When Ag3In4 [Amm2] is calculated with MS2, the density of states within about 0.2 eV of the Fermi energy is 0.353 states/eV per atom.

We ran DFT-PBEsol on Cd1 Se2 Zn1 [R3m] and found that its formation energy is -0.59 eV per atom.

When Al8 As7 Sb1 [Pm] (+1.2% uniaxial strain along [010]) is calculated with GFN1-xTB (tight binding), the atomic volume is 22.2 A^3/atom.

When Ba1 Hf1 O6 Sn1 Sr1 [P4/nmm] is calculated with DFT-PBEsol, the bulk modulus K is 163 GPa.